Task: estimate the PBE result for monoclinic Li₆AsPO₈ (space group Pm, monoclinic).
Answer: mixing energy relative to Li₃PO₄ and Li₃AsO₄ in the Pmn21 structure 2.287 meV atom⁻¹